r²SCAN+rVV10 gives a short-circuited metal-insulator-metal stack (metal: Pt(111), insulator: wurtzite Al0.67Sc0.33N(0001)) (8 cation planes thick, ordered alloy with zigzag chains of the rarer cation, fcc Pt strained to fit the film, abrupt single-domain model, with Mo in place of the metal of the electrode's first plane at its top interface, polarized toward the top interface, at the interface that the polarization points toward) (remark: not checked against measurements; an electrode reconstructed) a surface density of contacts between the film's Sc and the electrode's Mo of 18.1 per nm², a shortest Sc(film)–Mo(electrode) distance of 2.78 Å, an average Sc(film)–Mo(electrode) contact distance of 3.58 Å, a surface density of contacts between the film's Al and the electrode's Mo of 21.7 per nm², a shortest Al(film)–Mo(electrode) distance of 2.96 Å and an average Al(film)–Mo(electrode) contact distance of 3.01 Å.